Calculated properties

r2SCAN+rVV10 gives Ca3MgSnTe5 (space group R-3m, rhombohedral) a bulk modulus K of 44 GPa. r2SCAN gives Mo2Sn30Ge15Si15Sb2 (space group P1, triclinic) a bulk modulus K of 57 GPa. r2SCAN gives Be3TaN3 (space group P63/mmc, hexagonal) a bulk modulus K of 265 GPa. r2SCAN predicts that Zr2NiSi4Te2 (space group I4/mmm, tetragonal) has a bulk modulus K of 44 GPa. r2SCAN predicts that AgMgPS4 (space group Pna21, orthorhombic) has a bulk modulus K of 35 GPa. r2SCAN gives BaBe(PO4)F (space group P21/c, monoclinic) a bulk modulus K of 77 GPa. r2SCAN gives gallium(II) sulfide (space group C2/m, monoclinic) a bulk modulus K of 21 GPa. In experiments on GaS (P63/mmc), the bulk modulus is 37 GPa. r2SCAN predicts that SrRh2Ge2 (space group I4/mmm) has a bulk modulus K of 90 GPa. r2SCAN gives Sc2Zr2GeS8 (space group C2/m, monoclinic) a bulk modulus K of 43 GPa. r2SCAN predicts that Cs4Li4Cu2Ga2Se5S3 (space group C2, monoclinic) has a bulk modulus K of 27 GPa. r2SCAN gives NaHoSn2Se4 (space group Pbam, orthorhombic) a bulk modulus K of 30 GPa. r2SCAN predicts that La4FeCo3Si4 (space group P-42m, tetragonal) has a bulk modulus K of 53 GPa.